PBEsol gives the neutral V(Ta) defect in AlNiTa₄ (space group P4/mcc) (pure-element reservoirs, 24-atom supercell) a defect formation energy of 3.60 eV.

PBEsol predicts that the neutral V(Sr) defect in Mg₂Rh₂Sr (space group P4/mbm) (pure-element reservoirs, 30-atom supercell) has a defect formation energy of 1.21 eV.

PBEsol gives the neutral V(Ga) defect (site 1 of 4) in Al₂As₃Ga₂Sb (space group Cm) (pure-element reservoirs, 48-atom supercell) (remark: doubtful) a defect formation energy of 3.25 eV.

HSE06 predicts that the neutral V(Ti) defect (site 1 of 2) in C₂OTi₃ (space group C2/m) (pure-element reservoirs, 36-atom supercell) (remark: doubtful: it includes the strain energy of another functional's geometry) has a defect formation energy of 4.70 eV.

PET-OMAD-S (machine-learned potential) gives the neutral Cᵢ defect in AgAuSb (space group F4̄3m) (pure-element reservoirs, 24-atom supercell) a defect formation energy of 5.11 eV.

r2SCAN+SOC gives the neutral Sc(Bi) defect in BiN₂Sc₄Sn (space group P6̄m2) (pure-element reservoirs, 32-atom supercell) (remark: doubtful: it includes the strain energy of another functional's geometry) a defect formation energy of 0.70 eV.

r2SCAN+D3(BJ) predicts that the neutral Hᵢ defect in BeCl₃Rb (space group C2/m) (pure-element reservoirs, 30-atom supercell) (remark: doubtful: it includes the strain energy of another functional's geometry) has a defect formation energy of 2.37 eV.

r2SCAN predicts that the neutral Liᵢ defect in FeLa₂LiO₆ (space group R3̄) (pure-element reservoirs, 40-atom supercell) (remark: not the ground state) has a defect formation energy of -0.11 eV.